Calculated properties

With r2SCAN+rVV10, we obtain for RbTlS in No. 129 a total magnetic moment per atom of 0.0 μB per atom.

Calculations on Hf<sub>2</sub>FeCoAs<sub>2</sub> in No. 115 with PBE yield a volume of 17 Å³/atom.

Calculations on SrHSeBr in No. 12 with HSE06 yield a computed minimum direct energy gap of 4.27 eV.

With r²SCAN, we obtain for PtAl3 in Pnma a total magnetic moment per atom of 0.0 μB per atom.

Calculations on Zr<sub>5</sub>Sn<sub>2</sub>Te<sub>3</sub>S<sub>9</sub> in No. 6 (ISPIN = 1) with r2SCAN+rVV10 yield a density of 4.47 g/cm3 and a cohesive energy E<sub>c</sub> of 5.15 eV atom⁻¹.

Calculations on Tl<sub>2</sub>MgO<sub>4</sub> in No. 227 with r²SCAN yield a total magnetic moment per atom of 0.0 μB per atom.

Calculations on Rb<sub>2</sub>O<sub>3</sub>H<sub>4</sub> in No. 38 with a learned potential, which relaxed it where DFT didn't yield a volume from machine-learning force field relaxation without DFT refinement of 12.36 Å³/atom, a formation energy after relaxation with a machine-learned potential only of -1.360 eV atom⁻¹ and an energy above the hull after geometry optimization with a machine-learning force field alone of 38 meV/atom.

Calculations on GaAl<sub>3</sub>O<sub>6</sub> in No. 146 with PBE yield a density of 4.52 g/cm3, an E<sub>hull</sub> (compound itself excluded from the hull) of 13 meV/atom and a cohesive energy E<sub>c</sub> of 5.84 eV atom⁻¹.

Calculations on UFe2P2 in I4/mmm with r²SCAN yield a density of 9.60 g/cm3, an E<sub>hull</sub> (compound itself excluded from the hull) of -10 meV/atom, a cohesive energy E<sub>c</sub> of 5.06 eV atom⁻¹ and a density of states at the Fermi level of 0.72 per eV per atom.

Calculations on Cs9Ni8O17 in P1 with r²SCAN yield a formation energy of -1.3 eV atom⁻¹.

With r²SCAN, we obtain for EuHfO<sub>2</sub>(PO<sub>4</sub>) in No. 42 (remark: the magnetic order is undecided) a total magnetic moment per atom of 0.7 μB per atom.

Calculations on VTcBr6 in R-3 with r2SCAN+U+rVV10 yield a formation energy of -0.8 eV atom⁻¹.